Computed values

| formula | symmetry | case | theory | result |
|---|---|---|---|---|
| Co3Ag | Imm2 | +1.5% shear, axes [001] and [010] | MACE-MPA-0 (machine-learned potential) | E_strain 0.101 meV atom⁻¹; σ_shear 0.184 GPa |
| Al3P2As | C222 | biaxially strained by +2.4% in the (001) plane | PET-OMat-S (machine-learned potential) | E_strain 8.954 meV atom⁻¹; mean in-plane normal stress in the tension-positive convention 2.700 GPa |
| Sr2RuNbO6 | I4/m | biaxially strained by -1.5% in the (001) plane | MACE-MPA-0 (machine-learned potential) | E_strain 3.965 meV atom⁻¹; mean in-plane normal stress in the tension-positive convention -3.366 GPa |
| ordered Si0.5Ge0.5 | P3m1 | biaxially strained by -3% in the (11-20) plane | Tersoff (force field) | E_strain 24.09 meV atom⁻¹; mean in-plane normal stress in the tension-positive convention -6.289 GPa |
| BiSbTe3 | - | atomically thin sheet, strained +1% along both in-plane axes | PBEsol+D3(BJ) | E_strain 1.398 meV atom⁻¹; mean normal membrane stress (tension positive) 0.751 N/m |
| HfTi2Se6 | - | sheet, +2.4% uniaxial strain in its plane, at right angles to a shortest lattice vector | PET-OMat-S (machine-learned potential) | E_strain 3.873 meV atom⁻¹; 2D uniaxial stress σ (positive in tension) 1.328 N/m |
| 3R-cuprous aluminate | - | biaxially strained by -0.8% in the (0001) plane | DFT (PBEsol) | E_strain 1.568 meV atom⁻¹; mean in-plane normal stress in the tension-positive convention -2.866 GPa |
| LiLaW2O8 | I-4 | -1% biaxial strain in the (001) plane | DFT (PBEsol) | E_strain 1.566 meV atom⁻¹; mean in-plane normal stress in the tension-positive convention -1.654 GPa |
| CoNiSi4 | R-3m | (0001)-plane biaxial strain: +2%, cell clamped out of plane | PET-OMat-S (machine-learned potential) | E_strain 10.12 meV atom⁻¹; mean in-plane normal stress in the tension-positive convention 6.127 GPa |
| ordered Cd0.5Zn0.5S0.5Se0.5 | P3m1 | +2.25% shear, axes [0001] and [11-20] | Stillinger-Weber (force field) | E_strain 1.260 meV atom⁻¹; σ_shear 0.759 GPa |
| hcp ruthenium | - | biaxially strained by +1.5% in the (10-10) plane | EAM (force field) | E_strain 5.164 meV atom⁻¹; mean in-plane normal stress in the tension-positive convention 3.865 GPa |
| ordered WS0.75Se1.25 | P3m1 | biaxially strained by -1% in the (0001) plane | PET-MAD-S 1.6+D3(BJ) (machine-learned potential) | E_strain 3.179 meV atom⁻¹; mean in-plane normal stress in the tension-positive convention -2.646 GPa |
| GeSiCSn | Pmn21 | under uniaxial strain of -2% in the [001] direction | PBEsol+D3(BJ) | E_strain 2.651 meV atom⁻¹; axial stress under uniaxial loading (tensile positive) -2.278 GPa |
| In5GaSe6 | - | atomically thin sheet, strained +4.8% along both in-plane axes | DFT (PBE) | E_strain 28.55 meV atom⁻¹; mean normal membrane stress (tension positive) 2.609 N/m |
| ZrNbCN | P4/mmm | -1.5% axial strain along [001] at fixed cross-section | CHGNet 0.3.0 (machine-learned potential) | E_strain 3.527 meV atom⁻¹; axial stress under uniaxial loading (tensile positive) -6.930 GPa |
| Sr3HfTiO7 | I4mm | biaxially strained by -2.4% in the (001) plane | SevenNet-l3i5+D3(BJ) (machine-learned potential) | E_strain 16.05 meV atom⁻¹; mean in-plane normal stress in the tension-positive convention -8.096 GPa |